DFT results

Ti2Au3Zn3 (space group R3m) / r²SCAN / atomic volume 16 Å³ per atom
trigonal TlLiSiF6 (space group P312) / r²SCAN / per-atom electron population of the occupied F(2p) states 5.7 / barycentre of the filled part of the F 2p band referenced to the valence band edge E_v -3.12 eV
La3Pd4Al4 (space group Immm) / r²SCAN / G 28.7 GPa / modulus of elasticity in tension 78.1 GPa / lateral contraction ratio ν 0.36 / mass per unit volume 6.94 g/cm3 / bulk modulus 92.1 GPa / A^U 2.0
CsCeScS5 (space group Cmcm) / r2SCAN+rVV10 / mean atoms-in-molecules (AIM) basin volume for Cs 35.0 Å³ / mean atoms-in-molecules (AIM) basin volume for Ce 17.5 Å³ / mean atoms-in-molecules (AIM) basin volume for Sc 10.2 Å³ / mean atoms-in-molecules (AIM) basin volume for S 28.7 Å³
orthorhombic Al5Pt3Ca2 (space group Cmc21) / r²SCAN / intraband plasma frequency 3.47 eV / root-mean-square Fermi velocity 4.46 ×10⁵ m/s / ρ_0λ product 19.5 ×10⁻¹⁶ Ω m² / minimum plasma frequency 2.27 eV / largest principal plasma frequency 4.71 eV / figure of merit ρλ along the optimal transport axis 11.4 ×10⁻¹⁶ Ω m²
triclinic C32H22Cd2N6O14 (space group P-1) / r2SCAN+rVV10 shifted to the HSE06 gap / RI at 589 nm (vibration direction 40° from a) 1.62 / n(589 nm) at 38° from the b axis 1.80 / n(589 nm) at 53° from the b axis 1.91
monoclinic IrCoRbS3 (space group P21/m) / r²SCAN / theoretical E_g (direct) 0.70 eV / theoretical band-gap energy (incl. SOC) 0.67 eV
trigonal AlCu6Y2 (space group P-3m1) / r²SCAN / R(450 nm) 53 % / R(550 nm) 68 % / R(633 nm) 74 % / R(650 nm) 75 %
orthorhombic Ga8Ir3Sr3 (space group Immm) / r²SCAN / Sr 4d contribution to N(E_F) in states per eV per Sr atom 0.33 / Ir 5d contribution to N(E_F) in states per eV per Ir atom 0.62 / Ga 4s contribution to N(E_F) in states per eV per Ga atom 0.039 / Ga 4p contribution to N(E_F) in states per eV per Ga atom 0.34
Sr2Ga3Ge4 (space group Cmce) / r²SCAN / 400–700 nm absorption cross section per volume of a sphere in water in the small-particle limit 12 μm²/μm³ / 700–1350 nm absorption cross section per volume of a sphere in water in the small-particle limit 3.2 μm²/μm³
triclinic ordered Ge0.4375Si0.5625 (space group P1) / r²SCAN / pressure coefficient of the band gap dE_g/dP -16.3 meV/GPa / theoretical volume deformation potential of the band gap a_V 1.41 eV / theoretical direct band gap deformation potential ∂E_g,dir/∂ln V 1.60 eV / bulk modulus 86.1 GPa
trigonal Nb7S8 (space group P3m1) / r²SCAN / 400–700 nm absorption cross section per volume of a sphere in water in the small-particle limit 14 μm²/μm³ / 700–1350 nm absorption cross section per volume of a sphere in water in the small-particle limit 5.6 μm²/μm³